Compound  Theory  Remark  Result
hafnium scandium lanthanum oxide glass (Hf₀.₅₄Sc₀.₂₅La₀.₂₁O₁.₇₇)  r2SCAN with HSE06's shift  a learned potential made the glass  calculated Tauc gap 5.46 eV; index of refraction (n) for 633 nm light 2.087
amorphous Ge37Te63  r2SCAN with HSE06's shift  a learned potential made the glass  index of refraction (n) for 1550 nm light 4.512
Se-Si glass (48 at.% Si, balance Se)  r2SCAN with HSE06's shift  a learned potential made the glass; this method failed a lab check: Tauc gap, between like materials  calculated Tauc gap 2.04 eV
hafnium tantalum oxide glass (Hf₀.₆₉Ta₀.₃₁O₂.₁₅₅)  r2SCAN with HSE06's shift  a learned potential made the glass  calculated Tauc gap 5.01 eV; index of refraction (n) for 633 nm light 2.122
SiAlCaON glass (22 at.% Si, 12 at.% Al, 4.6 at.% Ca, 51 at.% O and 10.4 at.% N)  r2SCAN  a learned potential made the glass  static dielectric constant 6.96
indium zirconium tungsten oxide glass (In₀.₅₄Zr₀.₂₆W₀.₂O₁.₉₃)  r2SCAN with HSE06's shift  a learned potential made the glass  calculated Tauc gap 3.87 eV; index of refraction (n) for 633 nm light 2.109
HfAlON glass (33.1 at.% Hf, 3.3 at.% Al, 49 at.% O and 14.6 at.% N)  r2SCAN with HSE06's shift  a learned potential made the glass  calculated Tauc gap 3.98 eV; index of refraction (n) for 633 nm light 2.233
amorphous Ge33S67  r2SCAN with HSE06's shift  a learned potential made the glass; this method failed a lab check: Tauc gap, between like materials  calculated Tauc gap 2.24 eV
(Zr₀.₄₂Hf₀.₃₅Si₀.₂₃)O₂ glass  r2SCAN+rVV10  a learned potential made the glass  volumetric mass density 6.116 g/cc; modulus of elasticity in tension 119 GPa; average cation CN 5.81; mean nearest-neighbour bond distance 2.041 Å; formation energy E_f -3.50 eV/atom
lanthanum titanium hafnium silicon oxide glass (La₀.₄₇Ti₀.₃Hf₀.₁₅Si₀.₀₈O₁.₇₆₅)  r2SCAN  a learned potential made the glass  static dielectric constant 20.8
silicon barium boron oxide glass (Si₀.₇₄Ba₀.₁₅B₀.₁₁O₁.₇₉₅)  r2SCAN+rVV10  a learned potential made the glass  volumetric mass density 2.808 g/cc; modulus of elasticity in tension 56.7 GPa; average cation CN 4.42; mean nearest-neighbour bond distance 1.907 Å; formation energy E_f -3.00 eV/atom
As-Se-In glass (43 at.% Se and 8 at.% In, balance As)  r2SCAN+rVV10  a learned potential made the glass  volumetric mass density 4.765 g/cc; modulus of elasticity in tension 20.4 GPa; average coordination number 2.78; mean nearest-neighbour bond distance 2.507 Å; formation energy E_f -0.0868 eV/atom
HfSiON glass (21.9 at.% Hf, 14 at.% Si, 48.7 at.% O and 15.4 at.% N)  r2SCAN  a learned potential made the glass  static dielectric constant 14.7
Zr-Ta-O glass (cation ratio Zr:Ta = 90:10)  r2SCAN with HSE06's shift  a learned potential made the glass  calculated Tauc gap 5.04 eV; index of refraction (n) for 633 nm light 2.186
amorphous In40Sn34Si26 oxide  r2SCAN+rVV10  a learned potential made the glass  volumetric mass density 5.627 g/cc; modulus of elasticity in tension 105 GPa; average cation CN 5.26; mean nearest-neighbour bond distance 2.014 Å; formation energy E_f -2.07 eV/atom
Se-Te-Ga-In glass (42 at.% Te, 8 at.% Ga and 7 at.% In, balance Se)  r2SCAN+rVV10  a learned potential made the glass  volumetric mass density 5.257 g/cc; modulus of elasticity in tension 21.5 GPa; mean nearest-neighbour bond distance 2.631 Å; formation energy E_f -0.155 eV/atom